1. C15H15NO5 (space group P-1, no. 2): r²SCAN+rVV10 Vzz(N) -8.84 ×10²¹ V/m², N quadrupolar asymmetry parameter ηQ 0.06, N quadrupolar coupling constant CQ (absolute value) 4.37 MHz, highest ν_NQR(N) 3.34 MHz
2. hafnium tantalum nitride (Hf3TaN) (space group Pmn2_1, no. 31): r2SCAN Vzz(Ta) -18.6 ×10²¹ V/m², Ta quadrupolar asymmetry parameter ηQ 0.06, Ta quadrupolar coupling constant CQ (absolute value) 1424 MHz, highest ν_NQR(Ta) 305 MHz, Vzz(N) -0.22 ×10²¹ V/m², N quadrupolar asymmetry parameter ηQ 0.60
3. barium rhodium carbide (Ba2RhC2) (space group P-3m1, no. 164): r2SCAN Vzz(Ba) 13.0 ×10²¹ V/m², Ba quadrupolar asymmetry parameter ηQ 0.00, Ba quadrupolar coupling constant CQ (absolute value) 74.0 MHz, highest ν_NQR(Ba) 37.0 MHz, Vzz(Rh) -24.6 ×10²¹ V/m², Rh quadrupolar asymmetry parameter ηQ 0.00
4. cesium manganese palladium bromide (CsMn2PdBr8) (space group P-1, no. 2): r²SCAN+U+rVV10 Vzz(Cs) 2.44 ×10²¹ V/m², Cs quadrupolar asymmetry parameter ηQ 0.71, Cs quadrupolar coupling constant CQ (absolute value) 0.202 MHz, highest ν_NQR(Cs) 0.041 MHz, Vzz(Mn) -2.30 ×10²¹ V/m², Mn quadrupolar asymmetry parameter ηQ 0.59
5. EuIn (space group P4/mmm): r2SCAN Vzz(Eu) 1.27 ×10²¹ V/m², Eu quadrupolar asymmetry parameter ηQ 0.00, Eu quadrupolar coupling constant CQ (absolute value) 27.6 MHz, highest ν_NQR(Eu) 8.29 MHz, Vzz(In) -0.10 ×10²¹ V/m², In quadrupolar asymmetry parameter ηQ 0.00
6. Tl2PuTa3O12 (space group R-3m): r²SCAN+U Vzz(Tl) 2.87 ×10²¹ V/m², Tl quadrupolar asymmetry parameter ηQ 0.00, Vzz(Ta) 29.1 ×10²¹ V/m², Ta quadrupolar asymmetry parameter ηQ 0.10, Ta quadrupolar coupling constant CQ (absolute value) 2234 MHz, highest ν_NQR(Ta) 478 MHz
7. thallium iron bromide (TlFeBr3) (space group Pnma, no. 62): r²SCAN+U+rVV10 Vzz(Tl) -3.68 ×10²¹ V/m², Tl quadrupolar asymmetry parameter ηQ 0.18, Vzz(Fe) 17.4 ×10²¹ V/m², Fe quadrupolar asymmetry parameter ηQ 0.08
8. ZrTl2I2Br4 (space group C2/m, no. 12): r²SCAN+rVV10 Vzz(Tl) 3.11 ×10²¹ V/m², Tl quadrupolar asymmetry parameter ηQ 0.98, Vzz(Zr) 4.56 ×10²¹ V/m², Zr quadrupolar asymmetry parameter ηQ 0.18, Zr quadrupolar coupling constant CQ (absolute value) 19.4 MHz, highest ν_NQR(Zr) 5.78 MHz
9. C16H32N2O9 (space group C2, no. 5): r²SCAN+rVV10 Vzz(N) -10.5 ×10²¹ V/m², N quadrupolar asymmetry parameter ηQ 0.02, N quadrupolar coupling constant CQ (absolute value) 5.19 MHz, highest ν_NQR(N) 3.92 MHz
10. Cs4PaNp3S12 (space group Im-3m): r²SCAN+rVV10 Vzz(Cs) 0.30 ×10²¹ V/m², Cs quadrupolar asymmetry parameter ηQ 0.30, Cs quadrupolar coupling constant CQ (absolute value) 0.025 MHz, highest ν_NQR(Cs) 0.005 MHz
11. zirconium palladium copper silicide (ZrPdCuSi2) (space group I-4m2, no. 119): r2SCAN Vzz(Si) 0.65 ×10²¹ V/m², Si quadrupolar asymmetry parameter ηQ 0.94
12. BiPS4 (space group P2_1/c, no. 14): r²SCAN+rVV10 Vzz(Bi) -10.4 ×10²¹ V/m², Bi quadrupolar asymmetry parameter ηQ 0.59, Bi quadrupolar coupling constant CQ (absolute value) 106 MHz, highest ν_NQR(Bi) 17.1 MHz, Vzz(P) -1.45 ×10²¹ V/m², P quadrupolar asymmetry parameter ηQ 0.69